Simulation summary

Q: What does HISS give for a (101) slab of AuIn8 (space group I4/mmm, no. 139) (8.2 Å film) (remark: doubtful)?
A: The near-Fermi-level density of states (DOS, window half-width ≈ 0.2 eV) is 0.284 states/eV per atom.

Q: What does HSE06 give for In2GaAs2Sb (space group P-3m1, no. 164)?
A: The near-Fermi-level density of states (DOS, window half-width ≈ 0.2 eV) is 0.369 states/eV per atom.

Q: What does r2SCAN+SOC give for the (110) surface of BaMg3 (space group Fm-3m) (22.0 Å film)?
A: The near-Fermi-level density of states (DOS, window half-width ≈ 0.2 eV) is 0.673 states/eV per atom.

Task: estimate the r²SCAN result for a (010) slab of Ca3Zn (space group Pnma, no. 62) (5.0 Å film).
Answer: near-Fermi-level density of states (DOS, window half-width ≈ 0.2 eV) 0.977 states/eV per atom

Q: What does HSE06 give for the (010) surface of Y4RhNi (space group C2/c) (13.1 Å film)?
A: The near-Fermi-level density of states (DOS, window half-width ≈ 0.2 eV) is 0.847 states/eV per atom.

Task: estimate the HSE06 result for HfNiGe2 (space group P4/nmm, no. 129).
Answer: near-Fermi-level density of states (DOS, window half-width ≈ 0.2 eV) 0.393 states/eV per atom

Task: estimate the BEEF-vdW result for a (010) slab of Nb11Mo (space group Cmmm, no. 65) (6.9 Å film).
Answer: near-Fermi-level density of states (DOS, window half-width ≈ 0.2 eV) 1.324 states/eV per atom

Task: estimate the r²SCAN result for a (010) slab of Ta4NbGe3 (space group I4/mcm, no. 140) (10.1 Å film).
Answer: near-Fermi-level density of states (DOS, window half-width ≈ 0.2 eV) 0.719 states/eV per atom

Task: estimate the r²SCAN result for a (100) slab of SrMgHfPt2 (space group I-4m2, no. 119) (8.7 Å film).
Answer: near-Fermi-level density of states (DOS, window half-width ≈ 0.2 eV) 0.712 states/eV per atom

Task: estimate the AM05 result for the (10-10) surface of Sr2CaAg6 (space group P6/mmm) (7.1 Å film).
Answer: near-Fermi-level density of states (DOS, window half-width ≈ 0.2 eV) 0.318 states/eV per atom

Q: What does r²SCAN give for a (001) slab of TiNbSb (space group P4/nmm, no. 129) (17.6 Å film)?
A: The near-Fermi-level density of states (DOS, window half-width ≈ 0.2 eV) is 0.752 states/eV per atom.

Q: What does r2SCAN+D3(BJ) give for the (010) surface of Ti3VC2N2 (space group C2/m) (7.5 Å film) (remark: doubtful: the average over energy may be far from the value at the Fermi level itself, and can even change the other way)?
A: The near-Fermi-level density of states (DOS, window half-width ≈ 0.2 eV) is 0.461 states/eV per atom.